Simulation summary

Formula & Space group & lab value & Method & net magnetization [μ_B/atom] \\
\hline
BaVF6 & C2/m & - & r2SCAN+U & 0.12 \\
Cu3Cr(PO4)4 & Pm & - & DFT-r2SCAN & 0.12 \\
Cs2Ce2PuS6 & C2/m & - & r2SCAN+rVV10 & 0.55 \\
Am2O2(SO4) & C2/c & - & DFT-r2SCAN & 1.33 \\
MgMn2O4 & I4_1/a & MgMn2O4 (phase not stated): saturation moment per atom = 0.029 μB (4.2 K, approximate) & r2SCAN+U & 0.00 \\
PdGe12Si16P3 & P1 & - & DFT-r2SCAN & 0.03 \\
CoGa3 & Pnma & - & DFT-r2SCAN & 0.00 \\
Hf2CoAs2 & P6_3/mmc & - & DFT-r2SCAN & 0.17 \\
Ti3Pd4Sn2 & P-3m1 & - & DFT-r2SCAN & 0.25 \\
KBaEuWO6 & F-43m & - & DFT-r2SCAN & 0.60 \\
V5Cr3 & P4/mmm & - & DFT-r2SCAN & 0.15 \\
Rb4Ce3PuSe8 & R-3m & - & r2SCAN+rVV10 & 0.38 \\
Eu2YbTaO6 & C2/m & - & DFT-r2SCAN & 1.30 \\
Gd3Ni8Al & P6_3/mmc & - & DFT-r2SCAN & 1.75 \\
Ti6Ir5Ga & C2/m & - & DFT-r2SCAN & 0.00 \\
KMgPuBr6 & P-31c & - & r2SCAN+rVV10 & 0.56 \\
Rb2OsCl5F & I4mm & - & r2SCAN+rVV10 & 0.00 \\
Li4Ce3USe8 & R-3m & - & DFT-r2SCAN & 0.38 \\
YCo6P4 & P-6m2 & - & DFT-r2SCAN & 0.00 \\
CrSnMoO6 & P4_2nm & - & r2SCAN+U & 0.44 \\
RbPu2Br6 & P-31m & - & r2SCAN+rVV10 & 0.00 \\
WMnPt6 & P4/mmm & - & DFT-r2SCAN & 0.00 \\
Pu2Ru2CP2 & C2/m & - & DFT-r2SCAN & 0.00 \\
CoRu3Ir12 & P4/mmm & - & DFT-r2SCAN & 0.00 \\